- Pt2SBr2 [I-4m2, #119]: HSE06+D3 calculated E_gap 0.00 eV
- MoLiF4 [P21/c, #14]: r2SCAN+U calculated E_gap 4.21 eV
- RbNaZrF6 [Immm]: r²SCAN calculated E_gap 7.11 eV
- Cl2O4 [P212121]: HSE06+D3 calculated E_gap 5.26 eV